PBEsol run on Y₈RuCu₂ (C2/m), (100) face, 8.1 Å film finished: E_vac − EF = 3.10 eV
PBEsol run on TaRh (P4/mmm), (101) face, 13.7 Å film finished: E_vac − EF = 4.52 eV
HSE06 run on Pt5Ni4Cu (P4/mmm), (110) surface, 3.8 Å film finished: E_vac − EF = 5.13 eV
LDA run on YCuBC (P4/nmm), (100) face, 5.3 Å film finished: E_vac − EF = 3.98 eV